Computed values

crystal  symmetry  functional  volume [Å³ per atom]
MnSnVO6  P21/c  r²SCAN+U+rVV10  11.7
Mn9Fe  No. 123  r2SCAN  14.2
Zn3SnSe5  No. 160  r²SCAN+rVV10  24.1
ZnNbN  No. 156  r2SCAN  13.1
LaPd2O4  No. 88  r2SCAN  13.0
ZnSi2Bi2  No. 14  r²SCAN+rVV10  25.5
Hf4S5  No. 8  r²SCAN+rVV10  18.4
Au2P2S6  C2/c  LAK  29.7